Simulation summary

compound, case, theory, remark, initial-state O 1s binding-energy shift (relative to its element's mean in the defect-free film) [eV], initial-state O 1s binding-energy shift (relative to the same atom without the defect) [eV]
amorphous InGaZnO4 of low density (4.75 g/cm³), "O atom (bonded to 1 In and 2 Ga; 3.01 Å from the defect) at an O vacancy holding two H (charge +2; as one H on metal and a hydroxyl; the missing O was bonded to 1 In, 1 Ga and 1 Zn; nearest metals Ga at 1.8 Å, In at 2.1 Å, Zn at 2.6 Å, Ga at 3.1 Å and Zn at 3.8 Å)", DFT-r2SCAN, "not checked against measurements; a learned potential made the glass; without the cell's charged background, about 0.2 eV higher per unit of positive charge; with the core hole its sign may differ", -0.12, 0.13